Calculated properties

Within r2SCAN, Hf on Al's site next to a vacancy of Al in θ-Al2O3 (C2/m) (in its lowest form at each charge) (remark: its two charges lie on unlike sites or axes; not checked against measurements) is found to have a transition level above valence band (-1/-2) of 1.20 eV, a pressure coefficient of the transition level's height above the valence band (-1/-2) of -17 meV/GPa and a pressure coefficient of the transition level's depth below the conduction band (-1/-2) of 62 meV/GPa.